Calculated properties

| compound | case | method | remark | areal density of contacts from the film's Zr to the electrode's Cr [per nm²] | shortest length of contacts from the film's Zr to the electrode's Cr [Å] | mean length of contacts from the film's Zr to the electrode's Cr [Å] |
|---|---|---|---|---|---|---|
| ferroelectric o-phase (Pca21) Hf0.5Zr0.5O2 (001) layer between two grounded Cr (110) contacts | 8 cation planes thick, ordered alloy, bcc Cr strained to fit the film, abrupt single-domain model, polarization counted from cubic fluorite, at the interface that the polarization points away from | r2SCAN+rVV10 | not checked against measurements; the electrode is strained by up to 5.4% | 16.4 | 2.94 | 3.24 |